Calculated properties

La6IrGa2 [P-62m], (21-30) surface
functional: GGA-PBEsol
surface formation energy: 0.92 J m-2

(100)-oriented zinc-blende cadmium selenide surface [F-43m]
functional: r2SCAN+rVV10
surface formation energy: 0.58 J m-2

(010)-oriented Zn4In3GaAs4Te4 surface [Cm]
functional: r2SCAN+rVV10
surface formation energy: 0.72 J m-2

LiMgMnIn13GaAs16 [C2], (011) surface
functional: r2SCAN+rVV10
surface formation energy: 0.71 J m-2

VTc2Ge [Fm-3m], (111) surface
functional: r2SCAN+rVV10
surface formation energy: 3.15 J m-2

Ca-Pt-Sn compound CaPtSn2 [Immm], (001) slab
functional: r²SCAN
surface formation energy: 0.75 J m-2

lithium strontium arsenide (LiSrAs) [P-6m2], (10-11) slab
functional: r2SCAN+rVV10
remark: may be polar
surface formation energy: 0.77 J m-2

Th-Zr compound ThZr2 [P6/mmm], (30-31) slab
functional: r2SCAN+rVV10
remark: perhaps lowered by a distortion
surface formation energy: 1.72 J m-2

(001)-oriented orthorhombic perovskite KHgF3 surface
functional: r²SCAN
surface formation energy: 0.34 J m-2

Cu3BSe3 [Pnma], (011) surface
functional: r2SCAN+rVV10
surface formation energy: 0.48 J m-2

strontium yttrium gallium sulfide (SrY9Ga2S8) [P2/m], (010) slab
functional: GGA-PBEsol
surface formation energy: 0.71 J m-2

Ta-Re-Pd compound Ta4Re3Pd [P4/mmm], (100) slab
functional: r²SCAN
surface formation energy: 2.77 J m-2

Mo3SiB2 [I-4m2], (001) surface
functional: r²SCAN
surface formation energy: 2.24 J m-2

Pd-Pt-In-Pb compound PdPtInPb [Cmcm], (131) slab
functional: r²SCAN
surface formation energy: 0.76 J m-2

ZnSiP2 [Pna21], (011) surface
functional: r²SCAN
surface formation energy: 1.03 J m-2

Hf5As4 [I4/m], (100) surface
functional: r²SCAN
surface formation energy: 0.94 J m-2

Ac-Au compound AcAu2 [P6/mmm], (10-11) slab
functional: r2SCAN+rVV10
surface formation energy: 0.99 J m-2

nickel zinc germanide (Ni2ZnGe3) [Pn-3m], (211) slab, spin-paired calculation
functional: r²SCAN
surface formation energy: 1.25 J m-2

iridium silicide (Ir5Si4) [P4/m], (211) slab
functional: r²SCAN
surface formation energy: 1.06 J m-2

(10-14)-oriented CaY7Ag2GeSi6As3 surface [R3m]
functional: r²SCAN
surface formation energy: 1.09 J m-2

(10-14)-oriented Ag3ScSb2S6 surface [R-3]
functional: r²SCAN
surface formation energy: 0.37 J m-2

(210)-oriented Heusler Ru2TiAl surface
functional: r²SCAN
surface formation energy: 2.68 J m-2

Ca8Ti7TcO24 [P-1], (110) surface
functional: r²SCAN
surface formation energy: 1.29 J m-2

Na3SeS2 [P-62m], (11-20) surface
functional: r2SCAN+rVV10
surface formation energy: 0.40 J m-2